Calculated properties

| crystal | symmetry | system | method | remark | surface energy [J/m2] |
|---|---|---|---|---|---|
| CoAl₆Ge₂ | P6̄2m, No. 189 | (101̄0) face, t_film = 23.0 Å | r2SCAN+rVV10 | doubtful: it includes the strain energy of another functional's geometry | 0.95 |
| K₅CuSb₂ | R3̄m, No. 166 | (101̄0) face, t_film = 5.1 Å | BLYP | doubtful: it includes the strain energy of another functional's geometry | 0.30 |
| Ruddlesden–Popper NaLaTiO₄ | - | (100) face, t_film = 5.6 Å | MACE-MPA-0 (machine-learned potential) | - | 0.92 |
| Fe₃Al₂B₂ | Cmmm, No. 65 | (110) face, t_film = 5.7 Å | DFT-PBEsol | - | 3.14 |
| CdHg2Se2Te | Cmc21 | (100) surface, 13.2 Å film | DFT (LDA) | doubtful: it includes the strain energy of another functional's geometry | 0.24 |
| Zr₃AuC | Cmcm, No. 63 | (110) face, t_film = 6.5 Å | DFT-r2SCAN | - | 2.04 |
| Zr2Sn | I4/mmm | (001) surface, 14.3 Å film | GAM | doubtful: it includes the strain energy of another functional's geometry | 2.73 |
| Mg₂YNi | Cmcm, No. 63 | (010) face, t_film = 9.9 Å | DFT-HSE06 | doubtful: it includes the strain energy of another functional's geometry | 0.94 |
| titanium monosilicide | Cmmm, No. 65 | (010) face, t_film = 12.4 Å | DFT-PBEsol | - | 1.38 |
| U2SbN2 | I4/mmm | (100) surface, 5.7 Å film | DFT-r2SCAN | doubtful: it includes the strain energy of another functional's geometry | 1.49 |
| SrLaCo | Cmcm | (001) surface, 3.9 Å film | r2SCAN+SOC | doubtful: it includes the strain energy of another functional's geometry | 0.57 |
| ZrVSb | I4/mmm, No. 139 | (100) face, t_film = 8.0 Å | DFT-HSE06 | doubtful: it includes the strain energy of another functional's geometry | 1.74 |
| RbGeSbBr₆ | P312, No. 149 | (112̄0) face, t_film = 3.6 Å | PBEsol+D3(BJ) | doubtful: it includes the strain energy of another functional's geometry | 0.31 |
| HfTa₂N | P4/nmm, No. 129 | (100) face, t_film = 6.5 Å | DFT-HSE06 | doubtful: it includes the strain energy of another functional's geometry | 2.73 |
| Mg₄Zn₃ | P6₃/m, No. 176 | (0001) face, t_film = 9.2 Å | DFT-PBEsol | - | 0.69 |
| SrIr₄In₆ | I4̄2m, No. 121 | (001) face, t_film = 15.0 Å | PET-OMat-S (machine-learned potential) | - | 1.14 |
| SrIrNiZn | R3m, No. 160 | (112̄0) face, t_film = 8.4 Å | GAM | doubtful: it includes the strain energy of another functional's geometry | 1.03 |
| barium magnesium fluoride | Cmc2₁, No. 36 | (010) face, t_film = 21.9 Å | DFT-HSE06 | - | 0.32 |
| TaNb2C2 | R-3m | (11-20) surface, 6.3 Å film | rev-vdW-DF2 | doubtful: it includes the strain energy of another functional's geometry | 3.52 |
| RhPd₅ | Cmmm, No. 65 | (100) face, t_film = 7.7 Å | DFT-HSE06 | doubtful: it includes the strain energy of another functional's geometry | 1.66 |
| Co3PdNi2 | P4/mmm | (101) surface, 7.3 Å film | PET-OMat-S (machine-learned potential) | - | 2.11 |
| Ti2NbCN2 | I4mm | (100) surface, 6.1 Å film | DFT-HSE06 | doubtful: it includes the strain energy of another functional's geometry | 3.07 |
| HfGeN₂O | Cc, No. 9 | (010) face, t_film = 6.2 Å | DFT (LDA) | doubtful: it includes the strain energy of another functional's geometry | 1.37 |
| Hf₂Co₆B | Fm3̄m, No. 225 | (111) face, t_film = 4.3 Å | PET-OMat-S (machine-learned potential) | - | 2.19 |